First-principles data

* MoNi [Pmma], +2.25% shear strain between [001] and [100]: revTPSS electronic density of states near the Fermi level (within about 0.2 eV) 0.887 states/eV per atom, mean Fermi velocity ⟨v_F⟩ 3.248 10⁵ m/s
* Fr6H2BrCl3 [Cm, No. 8]: PET-MAD-S 1.6+D3(BJ) (machine-learned potential) ΔH_f -1.46 eV/atom